Simulation summary

compound; space group; case; functional; result
tetragonal CuGaSi2As4; I-42m; temperature: 600, bands: hse06, carriers: holes, doping: 19; r2SCAN's bands fitted to HSE06's (with spin-orbit coupling); HSE06+SOC band gap of the bands used 0.52 eV
orthorhombic TiSnO4; Cmmm; -; DFT-r2SCAN; mean atomic volume 11.3 Å³ per atom
KMgBi; P4/nmm; temperature: 900, bands: hse06, carriers: holes, doping: 19; perturbation theory (r2SCAN); ion-clamped dielectric constant passed to AMSET 8.0
cubic Sr3PbSeS3; Pm-3m; -; r2SCAN+rVV10; "D_calc 4.82 g cm⁻³; energy above the convex hull of competing phases 31 meV atom⁻¹; E_coh 4.61 eV per atom"
rhombohedral Sr7LaTa6V2O24; R3; -; r2SCAN, from the optical spectrum; Drude plasma frequency 1.98 eV
GaVO2(OH)2; C2/m; -; r2SCAN+rVV10; "shear modulus 50 GPa; Young modulus 133 GPa"
monoclinic InSb2Se4Cl; C2/m; -; r2SCAN+rVV10; bulk elastic modulus 30 GPa
LaGdAl2O6; R32; -; DFT-HSE06; "calculated minimum vertical gap between the valence and conduction bands 5.89 eV; bandgap calculated with spin–orbit coupling (SOC) 5.71 eV"
tetragonal TlAgI2; I4/mcm; -; r2SCAN+rVV10; "D_calc 7.14 g cm⁻³; energy above the convex hull of competing phases -2 meV atom⁻¹; E_coh 2.62 eV per atom"
rhombohedral Nd3Mg2Sb3O14; R-3m; -; DFT-r2SCAN; bulk elastic modulus 167 GPa
hexagonal Ho3Zr2Al4; P63/mcm; -; DFT-r2SCAN; "shear modulus 43 GPa; Young modulus 109 GPa"
orthorhombic Be3WN4; Pmn21; -; DFT-r2SCAN; "D_calc 6.23 g cm⁻³; energy above the convex hull of competing phases -10 meV atom⁻¹; E_coh 5.79 eV per atom"
trigonal Sr3La3Bi2Se4; P-3m1; -; rev-vdW-DF2; net magnetic moment μ 0.00 μB per atom
rutile CrO2; P42/mnm; (110) surface; DFT-r2SCAN; work function φ 6.18 eV
rhombohedral Co4Be17Al3; R3m; -; DFT-r2SCAN; heat of formation -0.18 eV per atom
CdI; P63/mmc; -; HSE06+D3; "calculated minimum vertical gap between the valence and conduction bands 2.64 eV; D_calc 5.58 g cm⁻³; energy above the convex hull of competing phases 87 meV atom⁻¹"